{"compound": "free-standing (100) slab of polar orthorhombic (Pca21) Hf0.5Zr0.5O2 with 6 cation layers", "system": "[001] polar axis, Hf and Zr on alternating atomic planes, NH3 adsorbed on both surfaces at 2 per 26 Å² each", "method": "one-shot HSE06 on r²SCAN+rVV10 orbitals and geometries", "remark": "not checked against measurements; sensitive to the arrangement of H; the k-mesh can miss a band edge", "bulk-referenced electron affinity (negative polarization face) [eV]": -0.50}